A Ga atom (with a share of the trapped electrons; neighbours O at 1.89, 1.90 and 1.93 Å; nearest metal Zn at 2.42 Å; 3.73 Å from the defect) at interstitial H (charge -1; as a hydroxyl; nearest metals Zn at 2.4 Å, Zn at 2.6 Å, In at 2.8 Å, Zn at 3.2 Å and In at 3.3 Å) in amorphous InGaZnO₄ with a low mass density of 5.53 g cm⁻³ was studied in LAK ΔSCF on r2SCAN geometries (remark: not checked against measurements; a learned potential made the glass; metals trap two of the electrons, and in HSE06 such forms are almost never as stable as charge +1; without the cell's charged background, about 0.2 eV higher per unit of positive charge), where its core-electron binding energy shift ΔCEBE of Ga 2p from the Ga mean in the defect-free film equals -0.76 eV. Within r2SCAN+rVV10//rev-vdW-DF2, SiBr₃N(CH₃)₂ on Si-terminated C54-TiSi₂(111) (remark: the same calculation in rev-vdW-DF2 missed its lab check) is found to have an adsorption energy ΔE_ads (exothermic negative) of -0.74 eV and a ΔEf (references: CH₄(g), NH₃(g), SiH₄(g), HBr(g), H₂(g)) of -1.59 eV. I⁺ fragment ion production via e⁻ + GeH₃I → GeH₃ + I⁺ + 2e⁻ in the gas phase was studied in ωB97M-V//ωB97X-D3(BJ) (remark: not checked against measurements), where its 0 K thermochemical threshold energy equals 13.07 eV. Within HISS, a C vacancy near the interface of SiO2 on 4H-SiC(11-20) (0.8 Å into the 4H-SiC from interface 2, at a site bonded to 1 O + 3 Si, Fermi level at the VBM of 4H-SiC, against graphite) (remark: one site in one model; the defect moves or rebonds away from this site; not checked against measurements) is found to have a formation energy, charge state +2 of -4.94 eV and a formation energy, charge state +1 of -2.29 eV.